Simulation summary

r2SCAN+rVV10 run on initially bare (110)-oriented rutile SnO2 after replacement of 7.0 × 10¹⁴ O atoms/cm² with 2 Cl per atom removed, 1.29 nm² cell (remark: a rebuilt layer, which a real surface needn't reach; from a provisional projection; sensitive to the slab's thickness) finished: ⟨ICOHP⟩ of intact Sn–O back bonds, before modification, surface Sn sites taking up 2 added Cl = -4.45 eV, post-modification mean ICOHP of surviving back bonds to O at surface Sn bonded to 2 added Cl = -4.78 eV
rev-vdW-DF2//r2SCAN+rVV10 run on α-AlF3(01-12) decorated with a single added AlF3 unit, reaction Al* + 3 F* + 3 HBr(g) → AlBr3(g) + 3 HF(g) at the added Al atom (originally bonded to 5 F), 1.92 nm² cell (remark: r2SCAN+rVV10 missed its lab check on which materials etch) finished: overall reaction energy, normalized per atom removed = 3.58 eV
rev-vdW-DF2 run on reaction Ru(PhEt)(chd)* + O* → Ru(cyclo[CH2CHCHCHCHCH])(PhEt)* + OH* on Ru(0001) precovered with 7.5 O per nm², 1.59 nm² cell, PhEt: ethylbenzene, chd: 1,3-cyclohexadiene (remark: this method missed its lab check on clean surfaces' barriers; the clean surface's cell may differ in width) finished: ETS(covered) − ETS(clean), both relative to the gas phase = 0.14 eV
ωB97M-V//PBE0-D3(BJ) run on the gas-phase reaction Sb(OtBu)3 + NH3 → Sb(NH2)(OtBu)2 + tBuOH (remark: not checked against measurements) finished: enthalpy change of the reaction at 298 K = 37.4 kJ/mol, free energy change ΔG for the reaction at 298 K, 1 bar = 25 kJ/mol, free energy change ΔG for the reaction at 500 K, 1 bar = 14 kJ/mol, free energy change ΔG for the reaction at 700 K, 1 bar = 2 kJ/mol
PBEsol run on wurtzite Ga0.75Sc0.25N with compensating vacancies on 4.17% of the cation sites and compensating vacancies on 4.17% of the N sites, stress-free, one quasi-random Ga34Sc12N46 cell, lowest unconstrained path found for polarization reversal in 48 formula units (remark: not checked against measurements) finished: energy barrier for polarization reversal = 89.6 meV per formula unit
transition-state theory on optB88-vdW//r2SCAN+rVV10 run on amorphous Ta2O5 surface with an OH density of 4.7 nm⁻², reaction OH* + aniline → NHPh* + H2O, 1.27 nm² cell, gas at 10 Pa (remark: not checked against measurements; one patch of a glass that a learned potential made; the slab has a lower form) finished: Arrhenius desorption energy E_des of the gaseous product, T = 250 °C = 0.47 eV, 250 °C desorption rate constant of the gaseous product, as log10(k/s⁻¹) = 11.6
r2SCAN on HSE06 geometries run on c-In2O3, Ca-on-In substitution (Ca_In), charge +1, spin 1, on the In site with 6 O at a mean 2.18 Å, about Ci symmetry, nucleus: In with 6 O at 2.14 to 2.20 Å, 2.15 Å from the atom with the most spin, mean of 2 alike (remark: a lower, rearranged state exists; the isotropic part lacks core polarization) finished: Fermi contact hyperfine parameter a of ¹¹⁵In = -75.8 MHz, ¹¹⁵In anisotropic HF coupling A_aniso (A∥ = A_iso + 2A_aniso) = -1.78 MHz
r2SCAN run on amorphous In-Zn oxide (In:Zn = 1:5), In atom (bonded to 5 O; 3.13 Å from the defect) at interstitial H (charge +1; as a hydroxyl; nearest metals Zn at 2.4 Å, Zn at 2.4 Å, Zn at 2.6 Å, Zn at 2.7 Å and Zn at 2.7 Å) (remark: not checked against measurements; a learned potential made the glass; without the cell's charged background, about 0.2 eV higher per unit of positive charge; with the core hole its sign may differ) finished: initial-state In 1s core-level binding energy shift relative to the In average in the defect-free film = 0.21 eV, initial-state indium 1s core-electron binding energy minus that of the same atom without the defect = 0.07 eV
ωB97M-V//ωB97X-D3(BJ) run on gas-phase dissociation GaCp⁺ → Ga⁺ + Cp (remark: not checked against measurements) finished: reaction energy for dissociation at 0 K = 1.37 eV
r2SCAN-D4//PBE0-D3(BJ) run on gas-phase reaction YCp3 + HF → YCp2F + CpH (remark: not checked against measurements; the saddle lies below the separated products; the reactants first form a complex; the barrier from the reactants' complex may be much higher) finished: one-step barrier height in enthalpy at 298 K with respect to the free reactants = -47.0 kJ/mol
r2SCAN+rVV10 on r2SCAN geometries run on (0001) graphite surface, one impact of a neutral 66 eV Ar atom, incident along the normal, on a line that passes 0.70 Å from C at the top and 0.72 Å from C at the top, slab at 0 K, at the moment of the greatest force on the projectile (remark: not checked against measurements; one trajectory, not a mean) finished: E_pot − E_pot(slab at rest, projectile at ∞) = 26.51 eV
r2SCAN-D4//ωB97X-D3(BJ) run on gaseous Ru(NH3), name: ammineruthenium (remark: the singlet is spin-contaminated, so the true gap may differ much; a ground state's spin is unsure) finished: electronic energy of the singlet state with respect to the quintet state = 0.54 eV
RPBE//rev-vdW-DF2 run on SiBr2N(CH3)2 adsorbed on Si-terminated TiSi(210) (axes b < c < a) (remark: the same calculation in rev-vdW-DF2 missed its lab check; some starts fell apart, so it may be short-lived) finished: formation energy with gas-phase CH4, NH3, SiH4, HBr and H2 molecules as reference = 0.02 eV
RPBE on r2SCAN+rVV10 geometries run on Zn adatom on free-standing single-layer 1H-MoS2 with a 21.8° tilt boundary of 5- and 7-fold rings containing S-S bonds (remark: the same calculation in r2SCAN+rVV10 missed its lab check) finished: adsorption energy at the most stable site, relative to the isolated atom (positive = bound) = -0.22 eV, energy at the global minimum site vs. adatom on the pristine sheet = 0.07 eV
r2SCAN run on P-substituted 3C-SiC (F-43m, 1.56% of the Si sublattice, dopant concentration 7.6×10²⁰ cm⁻³), periodic array of neutral dopants, at the undoped r2SCAN lattice (remark: not checked against measurements) finished: SOC correction to EF − EC in a rigid-band model of the pristine host at equal electron density = 0.000 eV
r2SCAN-D4//ωB97X-D3(BJ) run on gaseous SbF, name: antimony monofluoride (remark: not checked against measurements) finished: vertical ionisation energy (VIE) = 8.78 eV, AIE = 8.73 eV, vertical electron affinity = 1.15 eV, EA_adiab = 1.23 eV, vertical detachment energy (VDE) of the anion = 1.29 eV